rhombohedral Al$_{4}$As$_{3}$Sb (R3m), same cell size and shape as Ga$_{4}$As$_{3}$Sb by HSE06 => theoretical E$_{gap}$ 1.28 eV
cubic WPdNi$_{4}$ (F-43m) by MS-PBEl => theoretical E$_{gap}$ 0.00 eV
monoclinic Mn$_{2}$Fe (C2/c) by HSE06 => theoretical E$_{gap}$ 0.00 eV
orthorhombic VMoIrRh (Pmmm) by PBEsol => theoretical E$_{gap}$ 0.00 eV
tetragonal La$_{3}$LuAu$_{4}$O$_{4}$ (I4mm) by r²SCAN+D3(BJ) => theoretical E$_{gap}$ 0.22 eV
rhombohedral LaAlCO (R-3m) by HSE06 => theoretical E$_{gap}$ 0.99 eV
CdSn4O5 (I-4m2) by mTASK => theoretical E$_{gap}$ 0.00 eV
trigonal RhAuSn$_{2}$ (P-3m1) by HSE12 => theoretical E$_{gap}$ 0.00 eV
orthorhombic In$_{3}$Ga$_{2}$N$_{5}$ (Imm2) by r2SCAN => theoretical E$_{gap}$ 0.45 eV
trigonal silver thioaluminate (P3m1) by SCAN+rVV10 => theoretical E$_{gap}$ 2.31 eV; vs measured: AgAlS2 (chalcopyrite, I-42d): band gap 3.13 eV
Tl2HfCl2Br4 (C2/m) by HSE06 => theoretical E$_{gap}$ 4.23 eV
trigonal Ga$_{2}$AlPSb$_{2}$ (P3m1), (10-10) plane strained biaxially by +2% by LDA => theoretical E$_{gap}$ 0.00 eV